First-principles data

- orthorhombic Sr$_2$Mg$_2$HfScAu$_4$ (No. 21), same cell size and shape as Sr$_2$Mg$_2$HfScPt$_4$: GGA-PBEsol (remark: without LO-TO splitting) highest phonon wavenumber at q = 0 (without LO–TO splitting) 307 cm-1
- 2H-copper aluminum oxide, (11-20) plane strained biaxially by -1.2%: HSE calculated minimum direct energy gap 3.922 eV
- tetragonal B$_5$N$_2$P$_2$As (No. 119), under 7.5 GPa: GFN1-xTB (tight binding) calculated minimum direct energy gap 2.471 eV
- monoclinic ordered Sr$_{0.5}$Ca$_{1.5}$SnO$_4$ (No. 6): HSE v$_t$ (polycrystal) 3.601 km s⁻¹, Debye temperature from elastic wave velocities 502.3 K
- Mg3V2O8 (Cmce), -1% biaxial strain in the (001) plane: HSE atomic volume 10.9 A^3/atom
- CdSiF6 (R-3), -2% biaxial strain in the (10-10) plane: GGA-PBEsol atomic volume 12.4 A^3/atom
- monoclinic AgBSe$_2$ (No. 15): GGA-PBEsol formation energy per atom -0.02 eV/atom
- orthorhombic MoCu$_5$ (No. 65): r2SCAN-L DOS near E$_F$ (about ±0.2 eV) 0.531 states/eV per atom